Calculated properties

hexagonal Al2GaP3 (space group P63mc, hexagonal), neutral phosphorus-site vacancy (V_P) (next to 3 Al and 1 Ga), cell size N_atoms = 36 by WC (remark: doubtful: the moment doesn't fit the electron count, so bands are partly filled on this k-mesh) => computed largest energy gap near the Fermi level 0.955 eV, computed electronic gap between occupied and empty levels 0.000 eV
tetragonal Al2Mo5Ti (space group P-4m2, tetragonal) by vdW-DF3-opt2 (remark: doubtful: it includes the strain energy of another functional's geometry) => formation energy -0.26 eV atom⁻¹
Bi3Te4 (space group R-3m), sheet, 2 layers by r2SCAN+D3(BJ) => electron work function 4.37 eV
(100) monoclinic Ir3Y surface (space group C2/m, monoclinic), d_slab = 4.3 Å by optPBE-vdW => electron work function 4.51 eV
chalcopyrite AgInS2 (space group I-42d, tetragonal), lutetium substituting for silver (Lu_Ag), doped with 25% lutetium by HSE06 hybrid DFT (remark: doubtful) => total magnetic moment per cell 0.490 μ_B, largest single-site spin moment (m_max) 0.123 μ_B
tetragonal CoCrV2 (space group P4/mmm, tetragonal) by PET-OMat-S (machine-learned potential) => second-order elastic constant C44 58.82 GPa, ν (Hill average) 0.345, polycrystalline longitudinal elastic wave velocity vl 6.358 km/s, shear sound speed (polycrystalline) 3.092 km/s, elastic Debye temperature θD 450.3 K
tetragonal Ba5Bi2O2 (space group P4/mmm, tetragonal), neutral interstitial hydrogen (H_i), pure-element reservoirs, 36-atom supercell by DFT (PBEsol) (remark: doubtful) => E_f 0.14 eV
trigonal LiMn2Se6Zr (space group P-3m1, trigonal), neutral selenium-site vacancy (V_Se) (next to 3 Zr), cell size N_atoms = 30 by rVV10 => average DOS within approximately ±0.4 eV of the Fermi level 0.682 states/eV per atom, spin polarization near EF 11.69 %, largest single-site spin moment (m_max) 3.475 μ_B